First-principles data

When Cl on Se's site next to O on Se's site in 2H-WSe2 (space group P63/mmc) (2H polytype, at the measured lattice, charge 0, Cs symmetry, local vibrational mode: the highest of 4, mainly a stretch of W-O) is calculated with DFT (r2SCAN), the isotopic shift in harmonic frequency when the defect's ¹⁶O is replaced by ¹⁸O is -27.8 1/cm.